Computed values

MACE-MPA-0 (machine-learned potential) predicts that ordered SrI0.5Br1.5 [P-4m2, tetragonal] has a VRH shear modulus G of 5.28 GPa, a Hill Young's modulus E_H of 14.90 GPa, an elastic modulus C11 of 37.16 GPa, an elastic modulus C12 of 32.87 GPa, an elastic modulus C13 of 12.27 GPa and an elastic modulus C33 of 57.57 GPa.
PET-OMat-S (machine-learned potential) gives Cu3AsTe4 [I-42m, tetragonal] a VRH shear modulus G of 15.53 GPa, a Hill Young's modulus E_H of 42.41 GPa, an elastic modulus C11 of 68.34 GPa, an elastic modulus C12 of 46.51 GPa, an elastic modulus C13 of 45.17 GPa and an elastic modulus C33 of 63.35 GPa.
PET-OMAD-S (machine-learned potential) gives GaB3AsBi3 [Cm, monoclinic] a VRH shear modulus G of 43.78 GPa, a Hill Young's modulus E_H of 109.7 GPa, a frequency of the highest optical mode at Γ in the computed cell of 575.3 cm-1, a ΔH_mix relative to Ga4AsBi3 (I-42m) and B4AsBi3 (I-42m) of 69.10 meV/atom, a ν (Hill average) of 0.253 and an isotropic aggregate V_P of 4.054 km s⁻¹.
PET-OMat-S (machine-learned potential) gives SnCd2Te3 [Ama2] a VRH shear modulus G of 19.81 GPa, a Hill Young's modulus E_H of 51.51 GPa, a ν (Hill average) of 0.300, an isotropic aggregate V_P of 3.220 km s⁻¹, a polycrystalline transverse sound velocity of 1.722 km s⁻¹ and a Debye temperature (elastic) of 184.1 K.
PET-OMat-S+D3(BJ) (machine-learned potential) predicts that AlNbO4 [I-4m2, tetragonal] has a VRH shear modulus G of 61.56 GPa, a Hill Young's modulus E_H of 165.2 GPa, an elastic modulus C11 of 351.8 GPa, an elastic modulus C12 of 118.6 GPa, an elastic modulus C13 of 115.2 GPa and an elastic modulus C33 of 209.0 GPa.
PET-OMat-S (machine-learned potential) predicts that MoCo5 [P-62m, hexagonal] has a VRH shear modulus G of 102.7 GPa, a Hill Young's modulus E_H of 259.8 GPa, an elastic modulus C11 of 335.4 GPa, an elastic modulus C12 of 138.3 GPa, an elastic modulus C13 of 87.01 GPa and an elastic modulus C33 of 365.5 GPa.
rVV10 predicts that ordered GaInTe2.5Se0.5 [Cm, monoclinic] has a VRH shear modulus G of 10.15 GPa, a Hill Young's modulus E_H of 27.35 GPa and a ν (Hill average) of 0.347.
PET-OMat-S (machine-learned potential) gives GaAlNAs [P222_1, orthorhombic] a VRH shear modulus G of 53.93 GPa, a Hill Young's modulus E_H of 136.1 GPa, a ν (Hill average) of 0.262, a Vickers hardness predicted by an empirical model of 8.143 GPa, an isotropic aggregate V_P of 5.997 km s⁻¹ and a polycrystalline transverse sound velocity of 3.408 km s⁻¹.